DFT results

Formula & Symmetry & Theory & Result \\
\hline
MgZrGe & Pnma, No. 62 & DFT-r2SCAN & mean Bader charge on magnesium atoms 1.54 e; mean Bader charge on zirconium atoms 1.08 e; mean Bader charge on germanium atoms -2.62 e \\
Na3ScU2Te6 & C2/m, No. 12 & r2SCAN+rVV10 & mean Bader charge on sodium atoms 0.85 e; mean Bader charge on scandium atoms 1.71 e; mean Bader charge on uranium atoms 1.71 e; mean Bader charge on tellurium atoms -1.28 e \\
OsOCl3 & P42/mnm & r2SCAN+rVV10 & mean Bader charge on osmium atoms 1.95 e; mean Bader charge on oxygen atoms -0.90 e; mean Bader charge on chlorine atoms -0.35 e \\
Sc2SbP & R-3m, No. 166 & DFT-r2SCAN & mean Bader charge on scandium atoms 1.64 e; mean Bader charge on antimony atoms -1.46 e; mean Bader charge on phosphorus atoms -1.82 e \\
Ca3Y3MgSe8 & R-3m, No. 166 & r2SCAN+rVV10 & mean Bader charge on calcium atoms 1.47 e; mean Bader charge on yttrium atoms 1.90 e; mean Bader charge on magnesium atoms 1.69 e; mean Bader charge on selenium atoms -1.48 e \\
RbTbZnTe3 & Cmcm, No. 63 & r2SCAN+rVV10 & mean Bader charge on rubidium atoms 0.80 e; mean Bader charge on terbium atoms 1.78 e; mean Bader charge on zinc atoms 0.52 e; mean Bader charge on tellurium atoms -1.03 e \\
Ca2Ag5Al4 & Fmmm, No. 69 & DFT-r2SCAN & mean Bader charge on calcium atoms 1.41 e; mean Bader charge on silver atoms -1.22 e; mean Bader charge on aluminum atoms 0.82 e \\
CaMoF5 & C2/c, No. 15 & r2SCAN+U & mean Bader charge on calcium atoms 1.72 e; mean Bader charge on molybdenum atoms 2.20 e; mean Bader charge on fluorine atoms -0.78 e \\
LaZnSbO & R-3m & DFT-r2SCAN & mean Bader charge on lanthanum atoms 1.96 e; mean Bader charge on zinc atoms 0.37 e; mean Bader charge on antimony atoms -0.96 e; mean Bader charge on oxygen atoms -1.38 e \\
MgGa2TeO6 & C2/c & DFT-r2SCAN & mean Bader charge on magnesium atoms 1.77 e; mean Bader charge on gallium atoms 1.95 e; mean Bader charge on tellurium atoms 2.43 e; mean Bader charge on oxygen atoms -1.35 e \\
Pd2CuZn3Ga3 & P-62m, No. 189 & DFT-r2SCAN & mean Bader charge on palladium atoms -0.67 e; mean Bader charge on copper atoms -0.40 e; mean Bader charge on zinc atoms 0.28 e; mean Bader charge on gallium atoms 0.29 e \\
Th4Pt3Au & Imm2 & DFT-r2SCAN & mean Bader charge on thorium atoms 1.79 e; mean Bader charge on platinum atoms -1.85 e; mean Bader charge on gold atoms -1.62 e \\
ScZrRh6 & P6_3/mmc, No. 194 & DFT-r2SCAN & mean Bader charge on scandium atoms 1.62 e; mean Bader charge on zirconium atoms 1.73 e; mean Bader charge on rhodium atoms -0.56 e \\
ZrV2P & Cmcm, No. 63 & DFT-r2SCAN & mean Bader charge on zirconium atoms 1.23 e; mean Bader charge on vanadium atoms 0.36 e; mean Bader charge on phosphorus atoms -1.95 e \\
La8Zn2Ga & C2/m, No. 12 & DFT-r2SCAN & mean Bader charge on lanthanum atoms 0.63 e; mean Bader charge on zinc atoms -1.63 e; mean Bader charge on gallium atoms -1.81 e \\
Mg8Zn2In & C2/m & DFT-r2SCAN & mean Bader charge on magnesium atoms 1.20 e; mean Bader charge on zinc atoms -3.42 e; mean Bader charge on indium atoms -2.76 e \\
LiMgAuSn & F-43m, No. 216 & DFT-r2SCAN & mean Bader charge on lithium atoms 0.86 e; mean Bader charge on magnesium atoms 1.57 e; mean Bader charge on gold atoms -1.93 e; mean Bader charge on tin atoms -0.51 e \\
La2Fe4Co13 & R3m, No. 160 & DFT-r2SCAN & mean Bader charge on lanthanum atoms 1.43 e; mean Bader charge on iron atoms 0.11 e; mean Bader charge on cobalt atoms -0.25 e \\
Sc2GaAl3 & Pmm2, No. 25 & DFT-r2SCAN & mean Bader charge on scandium atoms 1.35 e; mean Bader charge on gallium atoms -1.83 e; mean Bader charge on aluminum atoms -0.29 e \\
CrAlSi & Fdd2, No. 43 & DFT-r2SCAN & mean Bader charge on chromium atoms -0.24 e; mean Bader charge on aluminum atoms 1.69 e; mean Bader charge on silicon atoms -1.46 e \\
LaRh3Bi & Imma, No. 74 & DFT-r2SCAN & mean Bader charge on lanthanum atoms 1.45 e; mean Bader charge on rhodium atoms -0.51 e; mean Bader charge on bismuth atoms 0.08 e \\
Ba3Sn2P4 & P21/c & r2SCAN+rVV10 & mean Bader charge on barium atoms 1.37 e; mean Bader charge on tin atoms 0.66 e; mean Bader charge on phosphorus atoms -1.36 e \\
Sc3IrIn2 & Cmmm, No. 65 & DFT-r2SCAN & mean Bader charge on scandium atoms 1.48 e; mean Bader charge on iridium atoms -2.39 e; mean Bader charge on indium atoms -1.02 e \\
TlAgHfSe2S & P2_1/m, No. 11 & r2SCAN+rVV10 & mean Bader charge on thallium atoms 0.63 e; mean Bader charge on silver atoms 0.18 e; mean Bader charge on hafnium atoms 2.14 e; mean Bader charge on selenium atoms -0.88 e; mean Bader charge on sulfur atoms -1.19 e \\
Ba2Cu2AmNbO8 & P4/mmm, No. 123 & r2SCAN+U & mean Bader charge on barium atoms 1.59 e; mean Bader charge on copper atoms 1.06 e; mean Bader charge on americium atoms 2.11 e; mean Bader charge on niobium atoms 2.86 e; mean Bader charge on oxygen atoms -1.29 e \\
Sr7H12Cl2 & P-6, No. 174 & DFT-r2SCAN & mean Bader charge on strontium atoms 1.51 e; mean Bader charge on hydrogen atoms -0.74 e; mean Bader charge on chlorine atoms -0.85 e \\
Ti6TaBi & Amm2 & DFT-r2SCAN & mean Bader charge on titanium atoms 0.50 e; mean Bader charge on tantalum atoms -1.55 e; mean Bader charge on bismuth atoms -1.47 e \\
LaY2P3 & Immm, No. 71 & DFT-r2SCAN & mean Bader charge on lanthanum atoms 1.70 e; mean Bader charge on yttrium atoms 1.87 e; mean Bader charge on phosphorus atoms -1.81 e \\
NbVNi4 & C2/m, No. 12 & DFT-r2SCAN & mean Bader charge on niobium atoms 1.07 e; mean Bader charge on vanadium atoms 0.99 e; mean Bader charge on nickel atoms -0.51 e \\
Bi2CrSe4 & C2/m & r2SCAN+rVV10 & mean Bader charge on bismuth atoms 1.11 e; mean Bader charge on chromium atoms 1.14 e; mean Bader charge on selenium atoms -0.84 e \\
Tl2MnSiSe4 & I-42m & r2SCAN+rVV10 & mean Bader charge on thallium atoms 0.57 e; mean Bader charge on manganese atoms 1.12 e; mean Bader charge on silicon atoms 2.17 e; mean Bader charge on selenium atoms -1.11 e \\
Ti3WRh2 & P4/mmm, No. 123 & DFT-r2SCAN & mean Bader charge on titanium atoms 1.36 e; mean Bader charge on tungsten atoms -1.23 e; mean Bader charge on rhodium atoms -1.42 e \\